Simulation summary

According to r²SCAN, Pt<sub>2</sub>Au<sub>2</sub>ZrO<sub>5</sub> [Pmn2<sub>1</sub>, no. 31] has a volume of 13.2 Å³ per atom.